First-principles data

GdFe3Be2 (space group P6/mmm) | r2SCAN | bulk modulus 109 GPa
Sr4BiO7 (space group P21) | r2SCAN | bulk modulus 87 GPa
MgMnGe (space group P4/nmm) | r2SCAN | bulk modulus 67 GPa
potassium metaantimonate (KSbO3) (space group R-3) | r²SCAN+rVV10 | bulk modulus 82 GPa
Ti4NbAl (space group P3m1) | r2SCAN | bulk modulus 122 GPa
CsLiMg3Co8Si16O40F8 (space group C2/m) | r²SCAN+U+rVV10 | bulk modulus 53 GPa
CaSc2S4 (space group Pnma) | r2SCAN | bulk modulus 77 GPa
Fe4CoRh3 (space group Im-3m) | r2SCAN | bulk modulus 205 GPa
Tl6Ba6Hf4IrTa7O36 (space group P3m1) | r2SCAN | bulk modulus 187 GPa
HgNi6O7 (space group P-3m1) | r²SCAN+U | bulk modulus 189 GPa
ZnBe3Mo4N8 (space group Pm) | PBEsol | bulk modulus 282 GPa
potassium cyanide (KCN) (space group C2/m) | r2SCAN | bulk modulus 16 GPa; vs measured: KCN (NaCl type, Fm-3m): bulk modulus 14.3 GPa